Computed values

PET-MAD-S 1.6 (machine-learned potential) gives TiNbMoAl5 (P4/mmm) a volume of 16.0 A^3/atom.
PBEsol predicts that Li3Ga2 (R-3m) (applied [0001]–[11-20] shear of +3.6%) has an electron-phonon coupling constant λ of 0.346 and a mean free path of electrons at 300 K of 13.29 nm.
PET-OMAD-S (machine-learned potential) gives delafossite copper(I) gallium oxide an arithmetic mean of the Voigt and Reuss shear moduli of 55.55 GPa, a Young's modulus (Voigt–Reuss–Hill average) of 149.6 GPa, a C11 of 234.8 GPa, a C12 of 87.75 GPa, a C13 of 102.2 GPa and a C33 of 487.4 GPa.
r2SCAN predicts that AlB2-type titanium diboride (P6/mmm) (uniaxial [1-100] strain of +1.2%) has a room-temperature resistivity of 7.2 μΩ·cm. In the lab, unstrained TiB2 (C32 hexagonal, P6/mmm) shows a resistivity of 9 μΩ cm.